DFT results

According to r2SCAN, Sc3AgSb2Te2 in R3m has an enthalpy of formation of -1.00 eV/atom.
According to r2SCAN, NiPd₃Hg₂Al₃ in No. 38 has an enthalpy of formation of -0.60 eV/atom.
According to r2SCAN, Pt₄SiAs₅Se₂ in No. 4 has an enthalpy of formation of -0.57 eV/atom.
At the r²SCAN+rVV10 level, Ca₃MgS₄ in No. 221 shows an enthalpy of formation of -2.24 eV/atom.